Calculated properties

A (001) slab of V$_{11}$Ru in Immm (6.2 Å film) was studied in r²SCAN, where its average distance from each atom to its closest neighbor equals 2.524 angstrom, its distance between the top and bottom atomic planes of the slab equals 4.149 angstrom and its minimum nearest-neighbour distance equals 2.492 angstrom.